First-principles data

When an O atom (bonded to 3 Zn; to 1 Ga and 2 Zn without the defect; 2.56 Å from the defect) at an O vacancy (charge +2; the missing O was bonded to 1 Ga and 3 Zn; nearest metals Zn at 2.5 Å, Zn at 2.7 Å, Zn at 2.8 Å, Zn at 2.9 Å and Ga at 3.0 Å) in amorphous Ga-Zn oxide (Ga:Zn = 1:2) is calculated with DFT-r2SCAN (remark: not checked against measurements; a learned potential made the glass; includes a lasting rearrangement of the glass; without the cell's charged background, about 0.2 eV higher per unit of positive charge; with the core hole its sign may differ), the initial-state O 1s binding-energy shift (relative to its element's mean in the defect-free film) is -0.80 eV and the initial-state O 1s binding-energy shift (relative to the same atom without the defect) is -0.39 eV.
When an O atom (bonded to 3 In and 1 Zn; 2.80 Å from the defect) at interstitial H (charge -1; as a hydroxyl; nearest metals Zn at 2.5 Å, Zn at 2.6 Å, Zn at 2.7 Å, In at 2.9 Å and Zn at 3.2 Å) in amorphous In-Zn oxide (In:Zn = 1:1) is calculated with DFT-r2SCAN (remark: not checked against measurements; a learned potential made the glass; it may ionize in a larger cell; metals trap two of the electrons, and in HSE06 such forms are almost never as stable as charge +1; without the cell's charged background, about 0.2 eV higher per unit of positive charge; with the core hole its sign may differ), the initial-state O 1s binding-energy shift (relative to its element's mean in the defect-free film) is -0.20 eV and the initial-state O 1s binding-energy shift (relative to the same atom without the defect) is -0.06 eV.
When an O atom (bonded to 2 In and 2 Zn; 2.97 Å from the defect) at an O vacancy with one H 2.6 Å away (charge +1; as H on metal; the missing O was bonded to 1 In and 3 Zn; the metals nearest to the vacant site are Zn at 2.4 Å, Zn at 2.6 Å, Zn at 2.7 Å, In at 2.9 Å and Zn at 3.1 Å) in amorphous In-Zn oxide (In:Zn = 1:5) is calculated with DFT-r2SCAN (remark: not checked against measurements; a learned potential made the glass; includes a lasting rearrangement of the glass; without the cell's charged background, about 0.2 eV higher per unit of positive charge; with the core hole its sign may differ), the initial-state O 1s binding-energy shift (relative to its element's mean in the defect-free film) is 0.35 eV and the initial-state O 1s binding-energy shift (relative to the same atom without the defect) is 0.23 eV.
We ran DFT-r2SCAN on an O atom (bonded to 2 In and 2 Ga; 3.27 Å from the defect) at interstitial H (charge -1; as a hydroxyl; nearest metals Ga at 2.3 Å, Zn at 2.6 Å, In at 2.7 Å, Ga at 2.7 Å and Ga at 3.0 Å) in amorphous In-Ga-Zn oxide (In:Ga:Zn = 3:2:1) (remark: not checked against measurements; a learned potential made the glass; it may ionize in a larger cell; metals trap two of the electrons, and in HSE06 such forms are almost never as stable as charge +1; without the cell's charged background, about 0.2 eV higher per unit of positive charge; with the core hole its sign may differ) and found that its initial-state O 1s binding-energy shift (relative to its element's mean in the defect-free film) is 0.32 eV and its initial-state O 1s binding-energy shift (relative to the same atom without the defect) is -0.05 eV.
We ran DFT-r2SCAN on an O atom (neighbours Ga at 1.85 Å (which has 5 O), Ga at 1.89 Å (5 O), Ga at 1.97 Å (4 O); 2.64 Å from the defect) at interstitial H (charge -1; as H on metal; nearest metals Ga at 1.6 Å, Ga at 2.5 Å, Ga at 3.0 Å, Ga at 3.2 Å and Ga at 3.3 Å) in a-Ga2O3 (remark: not checked against measurements; a learned potential made the glass; usually not the lowest form at this charge; includes a lasting rearrangement of the glass; without the cell's charged background, about 0.2 eV higher per unit of positive charge; with the core hole its sign may differ) and found that its initial-state O 1s binding-energy shift (relative to its element's mean in the defect-free film) is -0.53 eV and its initial-state O 1s binding-energy shift (relative to the same atom without the defect) is -0.65 eV.
We ran DFT-r2SCAN on an O atom (bonded to 1 In, 1 Ga and 1 Zn; 3.24 Å from the defect) at an O vacancy holding one H (charge +1; as H on metal; the missing O was bonded to 1 In, 1 Ga and 1 Zn; nearest metals Ga at 1.9 Å, Zn at 1.9 Å, In at 2.2 Å, Ga at 3.5 Å and Ga at 3.5 Å) in InGaZnO4 quenched into the amorphous state at 3 K ps⁻¹ (remark: not checked against measurements; a learned potential made the glass; without the cell's charged background, about 0.2 eV higher per unit of positive charge; with the core hole its sign may differ) and found that its initial-state O 1s binding-energy shift (relative to its element's mean in the defect-free film) is -0.25 eV and its initial-state O 1s binding-energy shift (relative to the same atom without the defect) is 0.23 eV.
When an O atom (bonded to 2 In, 1 Ga and 1 Zn; 2.64 Å from the defect) at an O vacancy holding one H (charge +1; as H on metal; the missing O was bonded to 2 In and 1 Ga; nearest metals In at 2.1 Å, In at 2.3 Å, Ga at 2.7 Å, Zn at 3.0 Å and Ga at 3.2 Å) in amorphous In-Ga-Zn oxide (In:Ga:Zn = 2:1:3) is calculated with DFT-r2SCAN (remark: not checked against measurements; a learned potential made the glass; includes a lasting rearrangement of the glass; without the cell's charged background, about 0.2 eV higher per unit of positive charge; with the core hole its sign may differ), the initial-state O 1s binding-energy shift (relative to its element's mean in the defect-free film) is 0.72 eV and the initial-state O 1s binding-energy shift (relative to the same atom without the defect) is 0.20 eV.
When an O atom (bonded to 3 Zn; to 4 Zn without the defect; 3.25 Å from the defect) at interstitial H (charge +1; as a hydroxyl; nearest metals Zn at 2.4 Å, Ga at 2.5 Å, Zn at 2.6 Å, Zn at 2.6 Å and Zn at 2.8 Å) in amorphous Ga-Zn-O with Ga:Zn = 1:5 is calculated with DFT-r2SCAN (remark: not checked against measurements; a learned potential made the glass; includes a lasting rearrangement of the glass; without the cell's charged background, about 0.2 eV higher per unit of positive charge; with the core hole its sign may differ), the initial-state O 1s binding-energy shift (relative to its element's mean in the defect-free film) is -0.86 eV and the initial-state O 1s binding-energy shift (relative to the same atom without the defect) is -0.60 eV.
We ran DFT-r2SCAN on an O atom (bonded to 1 Ga and 2 Zn; 2.69 Å from the defect) at an O vacancy with one H 4.0 Å away (charge -1; as H on metal; the missing O was bonded to 2 Ga and 2 Zn; the metals nearest to the vacant site are Ga at 1.3 Å, Zn at 1.8 Å, Zn at 2.1 Å, Zn at 3.2 Å and Zn at 3.4 Å) in amorphous Ga-Zn-O with Ga:Zn = 1:1 (remark: not checked against measurements; a learned potential made the glass; metals trap two of the electrons; without the cell's charged background, about 0.2 eV higher per unit of positive charge; with the core hole its sign may differ) and found that its initial-state O 1s binding-energy shift (relative to its element's mean in the defect-free film) is -0.67 eV and its initial-state O 1s binding-energy shift (relative to the same atom without the defect) is -0.38 eV.
We ran DFT-r2SCAN on an O atom (bonded to 2 Ga and 1 Zn; 3.56 Å from the defect) at an O vacancy (charge +2; the missing O was bonded to 2 Ga and 2 Zn; nearest metals Ga at 2.1 Å, Zn at 2.2 Å, Ga at 2.4 Å, Ga at 3.5 Å and Zn at 3.5 Å) in amorphous Ga-Zn oxide (Ga:Zn = 2:1) (remark: not checked against measurements; a learned potential made the glass; includes a lasting rearrangement of the glass; without the cell's charged background, about 0.2 eV higher per unit of positive charge; with the core hole its sign may differ) and found that its initial-state O 1s binding-energy shift (relative to its element's mean in the defect-free film) is 0.63 eV and its initial-state O 1s binding-energy shift (relative to the same atom without the defect) is -0.17 eV.
We ran DFT-r2SCAN on an O atom (bonded to 2 Ga and 1 Zn; 3.90 Å from the defect) at an O vacancy (charge 0; the missing O was bonded to 2 In, 1 Ga and 1 Zn; nearest metals Zn at 1.7 Å, In at 2.1 Å, In at 2.1 Å, Ga at 2.5 Å and In at 3.3 Å) in amorphous In-Ga-Zn oxide (In:Ga:Zn = 1:2:1) (remark: not checked against measurements; a learned potential made the glass; with the core hole its sign may differ) and found that its initial-state O 1s binding-energy shift (relative to its element's mean in the defect-free film) is -0.34 eV and its initial-state O 1s binding-energy shift (relative to the same atom without the defect) is -0.18 eV.
We ran DFT-r2SCAN on an O atom (neighbours Ga at 1.83 Å (which has 4 O), Zn at 1.94 Å (4 O), In at 2.11 Å (5 O); 3.02 Å from the defect) at an O vacancy (charge +2; the missing O was bonded to 1 In, 2 Ga and 1 Zn; nearest metals Ga at 2.1 Å, Ga at 2.3 Å, In at 2.7 Å, Ga at 3.0 Å and Zn at 3.0 Å) in amorphous In-Ga-Zn oxide (In:Ga:Zn = 2:1:1) (remark: not checked against measurements; a learned potential made the glass; includes a lasting rearrangement of the glass; without the cell's charged background, about 0.2 eV higher per unit of positive charge; with the core hole its sign may differ) and found that its initial-state O 1s binding-energy shift (relative to its element's mean in the defect-free film) is 0.16 eV and its initial-state O 1s binding-energy shift (relative to the same atom without the defect) is 0.43 eV.
When an O atom (bonded to 3 Ga; 3.92 Å from the defect) at an O vacancy (charge +2; the missing O was bonded to 3 Ga; nearest metals Ga at 1.6 Å, Ga at 2.0 Å, Ga at 2.1 Å, In at 2.9 Å and Ga at 3.6 Å) in amorphous In-Ga-O with In:Ga = 1:5 is calculated with DFT-r2SCAN (remark: not checked against measurements; a learned potential made the glass; without the cell's charged background, about 0.2 eV higher per unit of positive charge; with the core hole its sign may differ), the initial-state O 1s binding-energy shift (relative to its element's mean in the defect-free film) is 0.96 eV and the initial-state O 1s binding-energy shift (relative to the same atom without the defect) is 0.66 eV.
We ran DFT-r2SCAN on an O atom (bonded to 3 In and 2 Zn; to 3 In and 1 Zn without the defect; 3.08 Å from the defect) at interstitial H (charge -1; as a hydroxyl; nearest metals In at 2.6 Å, Zn at 2.7 Å, In at 2.7 Å, Zn at 2.9 Å and Zn at 2.9 Å) in amorphous In-Zn-O with In:Zn = 1:3 (remark: not checked against measurements; a learned potential made the glass; it may ionize in a larger cell; metals trap two of the electrons, and in HSE06 such forms are almost never as stable as charge +1; includes a lasting rearrangement of the glass; without the cell's charged background, about 0.2 eV higher per unit of positive charge; with the core hole its sign may differ) and found that its initial-state O 1s binding-energy shift (relative to its element's mean in the defect-free film) is -0.38 eV and its initial-state O 1s binding-energy shift (relative to the same atom without the defect) is -0.02 eV.
When an O atom (bonded to 2 In and 2 Zn; 2.98 Å from the defect) at interstitial H (charge -1; as H on metal; nearest metals Zn at 1.6 Å, In at 1.8 Å, Zn at 2.4 Å, Zn at 2.9 Å and Zn at 3.1 Å) in amorphous In-Zn-O with In:Zn = 1:2 is calculated with DFT-r2SCAN (remark: not checked against measurements; a learned potential made the glass; usually not the lowest form at this charge; without the cell's charged background, about 0.2 eV higher per unit of positive charge; with the core hole its sign may differ), the initial-state O 1s binding-energy shift (relative to its element's mean in the defect-free film) is -0.29 eV and the initial-state O 1s binding-energy shift (relative to the same atom without the defect) is -0.17 eV.
When an O atom (bonded to 1 In, 1 Ga and 2 Zn; 2.41 Å from the defect) at an O vacancy with one H 2.7 Å away (charge -1; as H on metal; the missing O was bonded to 2 In and 2 Zn; the metals nearest to the vacant site are In at 1.7 Å, Zn at 1.9 Å, In at 2.0 Å, Zn at 2.7 Å and Ga at 3.6 Å) in amorphous In-Ga-Zn-O (In:Ga:Zn = 5:1:6) is calculated with DFT-r2SCAN (remark: not checked against measurements; a learned potential made the glass; it may ionize in a larger cell; metals trap two of the electrons, and in HSE06 such forms are almost never as stable as charge +1; without the cell's charged background, about 0.2 eV higher per unit of positive charge; with the core hole its sign may differ), the initial-state O 1s binding-energy shift (relative to its element's mean in the defect-free film) is 0.12 eV and the initial-state O 1s binding-energy shift (relative to the same atom without the defect) is -0.07 eV.